DFT results

* adsorbate-free Pt (111) facet, surface Pt atom (bonded to 9 Pt, and to W of the adsorbate; level with the adsorbate-free surface's top heavy atom) beside the adsorbed product of the step W(CO)6 → W(CO)5* + CO*, surface coverage 0.94 nm⁻²: r2SCAN ΔSCF on r2SCAN+rVV10 geometries (remark: its lab check passed, but had no case like this; the program warned about the relaxation's electronic state; the product may have lower forms) Pt 4f7/2 core-level binding energy relative to EF (calibrated against one experimental peak) 71.32 eV, Pt 4f7/2 core-level shift with respect to the substrate line 0.26 eV, initial-state contribution to the substrate-referenced platinum 4f7/2 binding-energy shift 0.06 eV, final-state (screening) contribution to the Pt 4f7/2 binding energy shift from the substrate line 0.20 eV